Calculated properties

According to r2SCAN+rVV10 on rev-vdW-DF2 geometries, an ordered monolayer of the carboxylic acid C12H25NO2 (R-COOH → RCOO* + H*, R = 11-aminoundecyl, H* on a surface anion) on clean rutile TiO₂ (110) surface (2.61 molecules/nm², 1 per cell) (remark: this kind of calculation missed its lab check; sensitive to the slab's thickness; such changes were mostly too negative) has a Φ_coated − Φ_uncoated (step in E_vac at zero band bending) of -2.03 eV. According to BEEF-vdW on rev-vdW-DF2 geometries, an ordered monolayer of the alcohol C8H18O (R-OH → RO* + ½ H2, R = octyl) on bare NiAl(110) (4.33 molecules per nm², 1 per cell) (remark: this kind of calculation missed its lab check; such changes were mostly too negative) has a work function change upon coating of -1.86 eV. At the BEEF-vdW on rev-vdW-DF2 geometries level, an ordered monolayer of the amine C6H7N (R-NH2 → RNH2*, R = phenyl) on pristine Ta(110) (5.21 molecules/nm², 2 per cell) (remark: this kind of calculation missed its lab check; such changes were mostly too negative; not every molecule is bonded to the surface) shows a work function change upon coating of -1.37 eV. According to r2SCAN+rVV10 on rev-vdW-DF2 geometries, an ordered monolayer of the sulfonic acid C10H5F17O3S (R-SO3H → RSO3* + ½ H2, R = 1H,1H,2H,2H-perfluorodecyl) on pristine Co(0001) (3.17 molecules/nm², 1 per cell) (remark: this kind of calculation missed its lab check; such changes were mostly too negative) has a work function change upon coating of -0.59 eV. According to rev-vdW-DF2, an ordered monolayer of the carboxylic acid C13H23F3O2 (R-COOH → RCOO* + ½ H2, R = 12,12,12-trifluorododecyl) on pristine Ag(111) (3.97 molecules/nm², 2 per cell) (remark: this kind of calculation missed its lab check; such changes were mostly too negative) has a work function change upon coating of 1.03 eV. According to r2SCAN+rVV10 on rev-vdW-DF2 geometries, an ordered monolayer of the thiol C6H5F9S (R-SH → RS* + ½ H2, R = 1H,1H,2H,2H-perfluorohexyl) on clean RuAl(110) (3.19 molecules/nm², 2 per cell) (remark: this kind of calculation missed its lab check; r2SCAN+rVV10's magnetism here may be an artefact; such changes were mostly too negative) has a work function change upon coating of 0.24 eV. At the optB88-vdW on rev-vdW-DF2 geometries level, an ordered monolayer of the alcohol C18H38O (R-OH → RO* + H*, R = octadecyl, H* on a surface anion) on bare tetragonal SrTiO3(001), TiO2-ended (4.95 molecules/nm², 3 per cell) (remark: this kind of calculation missed its lab check; such changes were mostly too negative; protons moved, so the layer isn't quite the equation's product) shows a Φ_coated − Φ_uncoated (step in E_vac at zero band bending) of -0.91 eV. According to r2SCAN+rVV10 on rev-vdW-DF2 geometries, an ordered monolayer of the thiol C6HF5S (R-SH → RS* + ½ H2, R = pentafluorophenyl) on pristine Mo(110) (4.09 molecules/nm², 2 per cell) (remark: this kind of calculation missed its lab check; such changes were mostly too negative) has a work function change upon coating of 0.10 eV. At the rev-vdW-DF2 level, an ordered monolayer of the carboxylic acid C9H18O2 (R-COOH → RCOO* + ½ H2, R = octyl) on bare θ-TaN(0001), ending in Ta (4.48 molecules per nm², 1 per cell) (remark: this kind of calculation missed its lab check; such changes were mostly too negative; a carboxylate has bent over, and binds through its carbon too) shows a work function change upon coating of -2.36 eV. At the rev-vdW-DF2 level, an ordered monolayer of the thiol C7H8S (R-SH → RS* + H*, R = benzyl, H* on a surface anion) on (001) face of bare monoclinic HfO₂ (3.79 molecules/nm², 2 per cell) (remark: this kind of calculation missed its lab check; such changes were mostly too negative; the surface may rebuild to a lower form) shows a Φ_coated − Φ_uncoated (step in E_vac at zero band bending) of -1.25 eV. At the optB88-vdW on rev-vdW-DF2 geometries level, an ordered monolayer of the thiol C12H10S (R-SH → RS* + H*, R = biphenyl-4-yl, H* on a surface anion) on unpassivated (101̄0) face of wurtzite ZnO (2.39 molecules/nm², 2 per cell) (remark: this kind of calculation missed its lab check; such changes were mostly too negative) shows a Φ_coated − Φ_uncoated (step in E_vac at zero band bending) of -0.69 eV. According to rev-vdW-DF2, an ordered monolayer of the carboxylic acid C12H25NO2 (R-COOH → RCOO* + ½ H2, R = 11-aminoundecyl) on pristine Cu(100) (3.94 molecules/nm², 1 per cell) (remark: this kind of calculation missed its lab check; such changes were mostly too negative) has a work function change upon coating of -0.55 eV. According to BEEF-vdW on rev-vdW-DF2 geometries, an ordered monolayer of the silanetriol C7H10O3Si (O-H* + R-Si(OH)3 → O-Si(OH)2R* + H2O, R = benzyl) on 4H-SiC(0001) surface with 1 ML OH (one per outermost Si atom) (4.07 molecules/nm², 2 per cell) (remark: this kind of calculation missed its lab check; on the hexagonally stacked one of this polytype's two terraces; such changes were mostly too negative; the silanes aren't cross-linked; the uncoated slab has two close forms, which differ in work function) has a Φ_coated − Φ_uncoated (step in E_vac at zero band bending) of 1.05 eV. According to optB88-vdW on rev-vdW-DF2 geometries, an ordered monolayer of the thiol C6H5F9S (R-SH → RS* + H*, R = 1H,1H,2H,2H-perfluorohexyl, H* on a surface anion) on clean rutile SnO₂ (110) surface (3.11 molecules/nm², 2 per cell) (remark: this kind of calculation missed its lab check; sensitive to the slab's thickness; such changes were mostly too negative) has a Φ_coated − Φ_uncoated (step in E_vac at zero band bending) of 0.06 eV. According to optB88-vdW on rev-vdW-DF2 geometries, an ordered monolayer of the sulfonic acid C4H10O3S (R-SO3H → RSO3* + H*, R = butyl, H* on a surface anion) on bare GaN(10-10) (4.06 molecules per nm², 2 per cell) (remark: this kind of calculation missed its lab check; such changes were mostly too negative) has a Φ_coated − Φ_uncoated (step in E_vac at zero band bending) of -0.58 eV. At the BEEF-vdW on rev-vdW-DF2 geometries level, an ordered monolayer of the amine C12H27N (R-NH2 → RNH2*, R = dodecyl) on clean MgO(100) (3.79 molecules/nm², 1 per cell) (remark: this kind of calculation missed its lab check; such changes were mostly too negative) shows a Φ_coated − Φ_uncoated (step in E_vac at zero band bending) of -1.32 eV.